Simulation summary

the aqueous oxidation of the Si-Si bond of SiH(GeH3)2-SiH3 (a cluster model of SiGe) by peracetic acid, 3 further explicit waters, etchant at 1 mol/L, one-step oxidation; LC-ωPBE-D3(BJ)/SMD//B3LYP-D4 (remark: this method missed its lab check; the change with temperature is unreliable); log10 of the per-bond transition state theory rate in s⁻¹ at 80 °C in 1 M etchant -8.2
the aqueous cleavage of the Si-Si bond of Si(SiH3)2F-SiH3 (a cluster model of silicon) by F⁻, 3 further explicit waters, etchant at 1 mol/L, associative path; LC-ωPBE-D3(BJ)/SMD//B3LYP-D4 (remark: this method missed its lab check; the change with temperature is unreliable); log10 of the per-bond transition state theory rate in s⁻¹ at 80 °C in 1 M etchant -2.8